First-principles data

We ran r2SCAN on WRuNi2 (I-4m2) and found that its DOS within ~0.2 eV of EF is 0.791 states/eV per atom, its average vF is 3.030 10⁵ m/s, its ħω_p (directional average) is 4.522 eV, its ħω_p,ab is 4.273 eV, its free-carrier plasma energy in the c direction is 4.981 eV and its direction-averaged resistivity scaling figure of merit (ρ0λ) is 10.10 10⁻¹⁶ Ω m².
When TiWTa₂C₄ (Amm2, No. 38) is calculated with PBEsol, the DOS within ~0.2 eV of EF is 0.549 states/eV per atom, the Voigt–Reuss–Hill shear modulus is 145.4 GPa, the Young's modulus (Voigt–Reuss–Hill average) is 374.2 GPa, the isotropic Poisson ratio (VRH) is 0.287, the polycrystalline longitudinal sound velocity is 6.309 km/s and the transverse sound velocity vt of the polycrystalline aggregate is 3.449 km/s.